* cubic Sr2GaRuO6 in Fm-3m, cubic: r²SCAN density 6.18 g/cc
* orthorhombic Ba6Ir5O16 in Cmce, orthorhombic: r²SCAN density 8.43 g/cc
* tetragonal CeNi2Sn2 in P4/nmm, tetragonal: r²SCAN density 8.27 g/cc
* rhombohedral NaCu4Sb2 in R-3m, rhombohedral: r²SCAN density 6.55 g/cc
* tetragonal LaPt2SbAs in P4/nmm, tetragonal: r²SCAN density 11.3 g/cc
* In6ReO12 in R-3: r²SCAN density 7.57 g/cc
* orthorhombic BaTiO3 (BTO) in C222_1, orthorhombic: r²SCAN density 5.81 g/cc; vs observed: BaTiO3 (P4mm): density = 6.017 g/cm³
* monoclinic Cu2CoF9 in C2/m, monoclinic: r²SCAN+U density 3.75 g/cc
* MoO2(HPO4)·H2O in P21/m: r²SCAN+rVV10 density 2.92 g/cc
* tetragonal Ca2PdZn3Ge4 in P-4m2, tetragonal: r²SCAN density 5.89 g/cc
* triclinic C12H17ClN4O in P-1, triclinic: r²SCAN+rVV10 density 1.45 g/cc
* CrSb2Se4 in C2/m: r²SCAN+rVV10 density 5.69 g/cc
* Ag2RuF6 in P42/mnm: r²SCAN density 5.10 g/cc
* orthorhombic Cu2MoO4 in Fddd, orthorhombic: r²SCAN density 4.31 g/cc
* CeScSb in I4/mmm: r²SCAN+rVV10 density 6.09 g/cc
* ferrocolumbite (iron(II) niobate): r²SCAN+U density 5.39 g/cc
* rhombohedral Bi3S4 in R-3m, rhombohedral: r²SCAN+rVV10 (remark: elastically unstable) density 6.84 g/cc
* tetragonal SrVO3 in I4/mcm, tetragonal: r²SCAN+U density 5.39 g/cc
* BaCaZnTe3 in Cmcm: r²SCAN+rVV10 density 5.27 g/cc
* tetragonal Sr2IrPt3Sb4 in P-4m2, tetragonal: r²SCAN density 10.3 g/cc
* triclinic KNa(O2)3 in P-1, triclinic: r²SCAN density 2.28 g/cc
* orthorhombic C6H6CuN5 in Pmmn, orthorhombic: r²SCAN+rVV10 (remark: elastically unstable) density 1.70 g/cc
* monoclinic Ba2InGa2 in C2/c, monoclinic: r²SCAN density 5.47 g/cc
* monoclinic YAgSiS4 in P2_1/m, monoclinic: r²SCAN density 3.70 g/cc